GaAl4PSb4 (space group R3m) (+2% biaxial strain in the (0001) plane) was studied in r2SCAN+SOC, where its energy relative to the unstrained structure equals 8.639 meV per atom and its mean in-plane stress σ_∥ (positive = tensile) equals 2.445 GPa.
Within PET-OMAD-S (machine-learned potential), Nb₂Co (space group I4/mcm, tetragonal) (+3% biaxial strain in the (110) plane, other dimensions held) is found to have an energy relative to the unstrained structure of 30.69 meV per atom and a mean in-plane stress σ_∥ (positive = tensile) of 10.28 GPa.
ferroelectric LiTaO3 (space group R3c) (+4.5% biaxial strain in the (0001) plane, other dimensions held) was studied in r²SCAN, where its energy relative to the unstrained structure equals 33.41 meV per atom and its mean in-plane stress σ_∥ (positive = tensile) equals 10.13 GPa.
HgZnSeS (space group Cc, monoclinic) (+1.2% uniaxial strain along [010]) was studied in r²SCAN, where its energy relative to the unstrained structure equals 0.672 meV per atom and its stress along the uniaxial loading direction (positive for tension) equals 0.745 GPa.
Within PBEsol, Ga₅Al₂P₃Sb₄ (space group R3m, rhombohedral) (-3% biaxial strain in the (0001) plane) is found to have an energy relative to the unstrained structure of 20.32 meV per atom and a mean in-plane stress σ_∥ (positive = tensile) of -4.562 GPa.
Within r²SCAN, CsRbAl2S4 (space group C2) (-1% uniaxial strain along [010]) is found to have an energy relative to the unstrained structure of 0.195 meV per atom and a stress along the uniaxial loading direction (positive for tension) of -0.205 GPa.
Al₄P₃Sb (space group R3m, rhombohedral) (+2.4% uniaxial strain along [0001], other dimensions held) was studied in r²SCAN, where its energy relative to the unstrained structure equals 6.371 meV per atom and its stress along the uniaxial loading direction (positive for tension) equals 3.729 GPa.
open-framework silicon (Si24) (space group Cmcm, orthorhombic) (+1.6% uniaxial strain along [010]) was studied in SevenNet-l3i5 (machine-learned potential), where its energy relative to the unstrained structure equals 2.120 meV per atom and its stress along the uniaxial loading direction (positive for tension) equals 1.937 GPa.
LiScAlBiO₆ (space group R3, rhombohedral) (-1.5% uniaxial strain along [1-100]) was studied in AM05, where its energy relative to the unstrained structure equals 1.445 meV per atom and its stress along the uniaxial loading direction (positive for tension) equals -2.679 GPa.
tetragonal lead(II) oxide (+3% biaxial strain in the (110) plane, other dimensions held) was studied in r2SCAN+rVV10, where its energy relative to the unstrained structure equals 10.25 meV per atom and its mean in-plane stress σ_∥ (positive = tensile) equals 2.564 GPa.
alpha-arsenic telluride (-4.5% uniaxial strain along [001]) was studied in SevenNet-l3i5+D3(BJ) (machine-learned potential), where its energy relative to the unstrained structure equals 2.686 meV per atom and its stress along the uniaxial loading direction (positive for tension) equals -0.721 GPa.
Within GFN1-xTB (tight binding), B₃N₂P (space group Imm2, orthorhombic) (-1.5% biaxial strain in the (100) plane) is found to have an energy relative to the unstrained structure of 8.013 meV per atom and a mean in-plane stress σ_∥ (positive = tensile) of -11.25 GPa.